First-principles data

Within r2SCAN+rVV10, AlMe2Cl adsorbed on bare tetragonal SrTiO3(001), SrO-ended (adsorbed without dissociation, 0.83/nm²) (remark: the real surface's reconstruction is left out) is found to have a d_min(Cl_ads-Sr_surf) of 3.25 Å, a d_min(C_ads-Sr_surf) of 2.96 Å, a d_min(Al_ads-O_surf) of 1.74 Å, a largest adsorption-induced change in Al-Cl bond length of 0.131 Å and a largest adsorption-induced change in Al-C bond length of 0.058 Å.